We ran PBEsol + non-self-consistent spin-orbit coupling on rescaled r²SCAN geometries on ZrSi2 in No. 63 (remark: not checked against measurements) and found that its bulk Sharvin conductance per unit area in the [001] direction at 300 K is 0.377 ×10¹⁵ S/m².
We ran RPBE on rescaled r²SCAN geometries on ScAl in No. 221 (remark: not checked against measurements) and found that its bulk Sharvin conductance per unit area in the [111] direction at 300 K is 0.382 ×10¹⁵ S/m².
We ran PBEsol + non-self-consistent spin-orbit coupling on rescaled r²SCAN geometries on Pt2Si in No. 139 (remark: not checked against measurements) and found that its bulk Sharvin conductance per unit area in the [1-1-1] direction at 300 K is 0.757 ×10¹⁵ S/m².
When OsSi in No. 221 is calculated with r²SCAN (remark: not checked against measurements), the bulk Sharvin conductance per unit area in the [1-10] direction at 300 K is 0.457 ×10¹⁵ S/m².